We ran r2SCAN meta-GGA on a free-standing 1.11 nm thick (111) film of iridium [Fm-3m] (5 atomic layers, with 7.8 H atoms/nm² adsorbed in an ordered layer on the top face, 300 K, current along [10-1]) (remark: not checked against measurements) and found that its width-normalised Sharvin conductance GSh/W is 20.9 G₀/nm, its G_ballistic/A is 1.45 ×10¹⁵ S/m², its per-area ballistic conductance ratio (G/A)/(G/A)_bulk is 0.725 and its conductivity relative to bulk at the same constant relaxation time is 0.524.
When a free-standing 1.06 nm thick (110) film of AlIr [Pm-3m] (5 atomic layers, with 7.9 H atoms/nm² adsorbed in an ordered layer on the top face, 300 K, current along [1-10]) is calculated with RPBE on rescaled r2SCAN geometries (remark: not checked against measurements), the width-normalised Sharvin conductance GSh/W is 5.65 G₀/nm, the G_ballistic/A is 0.408 ×10¹⁵ S/m², the per-area ballistic conductance ratio (G/A)/(G/A)_bulk is 1.27, the conductivity relative to bulk at the same constant relaxation time is 1.29 and the ballistic conductance normalized to the clean-film value in the same crystallographic direction is 0.773.